Calculated properties

Crystal & Symmetry & System & Theory & Remark & Result \\
\hline
hcp Ga & P63/mmc & - & HISS & - & density of states within about 0.2 eV of the Fermi energy 0.351 states/eV per atom; avg. Fermi velocity v$_{F}$ 18.04 10⁵ m/s \\
In$_{2}$AsN & P4/mmm, no. 123 & at 6 GPa & TASK & - & density of states within about 0.2 eV of the Fermi energy 0.334 states/eV per atom; avg. Fermi velocity v$_{F}$ 5.257 10⁵ m/s \\
Ta2AlC MAX phase & P63/mmc & -2.4% biaxial strain in the (10-10) plane & SCAN+rVV10 & - & density of states within about 0.2 eV of the Fermi energy 0.293 states/eV per atom; energy difference ΔE with respect to the unstrained lattice 21.17 meV per atom; average in-plane normal stress (+ tensile, − compressive) -10.28 GPa \\
BaPd2P2 & P4/mmm & - & HSE03+SOC & - & density of states within about 0.2 eV of the Fermi energy 0.172 states/eV per atom \\
TiOs$_{2}$Ge & Fm$\bar{3}$m, no. 225 & - & PBEsol & - & density of states within about 0.2 eV of the Fermi energy 0.053 states/eV per atom \\
CuInAg & P21/m & on the lattice of CuInSn & optB86b-vdW & - & density of states within about 0.2 eV of the Fermi energy 0.350 states/eV per atom \\
ZrSi$_{4}$C$_{2}$Ge$_{3}$ & Imm2, no. 44 & - & HSE06 & - & density of states within about 0.2 eV of the Fermi energy 0.265 states/eV per atom \\
AgIn$_{2}$ & Fm$\bar{3}$m, no. 225 & on the lattice of CuIn2 & PBEsol & - & density of states within about 0.2 eV of the Fermi energy 0.312 states/eV per atom; avg. Fermi velocity v$_{F}$ 13.19 10⁵ m/s \\
RuRh$_{3}$Al$_{4}$ & Pmmm, no. 47 & - & WC & - & density of states within about 0.2 eV of the Fermi energy 0.178 states/eV per atom \\
TaNbPd$_{2}$ & P4mm, no. 99 & - & r²SCAN+SOC & - & density of states within about 0.2 eV of the Fermi energy 0.633 states/eV per atom; avg. Fermi velocity v$_{F}$ 4.082 10⁵ m/s \\
Au3Ga2B & Pmm2 & on the lattice of Ir3Ga2B & r²SCAN-L & - & density of states within about 0.2 eV of the Fermi energy 0.307 states/eV per atom \\
TiPdAg$_{2}$ & Pmmn, no. 59 & - & vdW-DF-C09 & - & density of states within about 0.2 eV of the Fermi energy 0.678 states/eV per atom \\
Y$_{2}$IrSi & Amm2, no. 38 & +2% uniaxial strain along [001] & HSE06 & - & density of states within about 0.2 eV of the Fermi energy 0.463 states/eV per atom; avg. Fermi velocity v$_{F}$ 3.857 10⁵ m/s; energy difference ΔE with respect to the unstrained lattice 2.219 meV per atom; stress along the uniaxial loading direction (positive for tension) 1.611 GPa \\
W$_{2}$Pt$_{3}$ & I4/mmm, no. 139 & - & PBEsol+SOC & - & density of states within about 0.2 eV of the Fermi energy 0.751 states/eV per atom \\
Zr$_{2}$WSi$_{6}$ & C222, no. 21 & on the lattice of Ta2WSi6 & r2SCAN & - & density of states within about 0.2 eV of the Fermi energy 0.212 states/eV per atom \\
NaCl-type indium monotelluride & - & - & WC & - & density of states within about 0.2 eV of the Fermi energy 0.487 states/eV per atom; avg. Fermi velocity v$_{F}$ 9.631 10⁵ m/s \\
LaPtAl$_{4}$Ge$_{2}$ & R$\bar{3}$m, no. 166 & - & LDA & - & density of states within about 0.2 eV of the Fermi energy 0.241 states/eV per atom \\
Au4In3 & I4/mmm & - & r2SCAN & - & density of states within about 0.2 eV of the Fermi energy 0.270 states/eV per atom \\
RhCo$_{3}$Zn$_{4}$ & P4/mmm, no. 123 & - & HSE06 & doubtful: the cell isn't fully relaxed & density of states within about 0.2 eV of the Fermi energy 0.328 states/eV per atom; near-E$_{F}$ spin polarization -13.63 %; single-crystal elastic constant C11 92.47 GPa; single-crystal elastic constant C12 1.85 GPa; single-crystal elastic constant C13 158.4 GPa; single-crystal elastic constant C33 37.01 GPa \\
TaNb6Pd & I4/mmm & - & HSE06 & - & density of states within about 0.2 eV of the Fermi energy 0.603 states/eV per atom; arithmetic mean of the Voigt and Reuss shear moduli 60.58 GPa; Hill-averaged Young's modulus 164.4 GPa; single-crystal elastic constant C11 273.7 GPa; single-crystal elastic constant C12 147.8 GPa; single-crystal elastic constant C13 150.7 GPa \\
Ta & Im-3m & -1.5% biaxial strain in the (111) plane & HSE06 & - & density of states within about 0.2 eV of the Fermi energy 1.079 states/eV per atom; avg. Fermi velocity v$_{F}$ 7.055 10⁵ m/s; energy difference ΔE with respect to the unstrained lattice 7.737 meV per atom; average in-plane normal stress (+ tensile, − compressive) -4.938 GPa \\
MgCu$_{2}$Zn$_{4}$ & I4/mmm, no. 139 & - & WC & - & density of states within about 0.2 eV of the Fermi energy 0.306 states/eV per atom \\
Na$_{2}$MoBr$_{6}$ & R$\bar{3}$, no. 148 & -4.5% uniaxial strain along [11-20] & rVV10 & - & density of states within about 0.2 eV of the Fermi energy 0.591 states/eV per atom; near-E$_{F}$ spin polarization 100 %; highest spin moment of any atom 1.655 μB; energy difference ΔE with respect to the unstrained lattice 4.438 meV per atom; stress along the uniaxial loading direction (positive for tension) -1.131 GPa \\
In$_{3}$Te$_{4}$ & R$\bar{3}$m, no. 166 & - & HISS & - & density of states within about 0.2 eV of the Fermi energy 0.191 states/eV per atom \\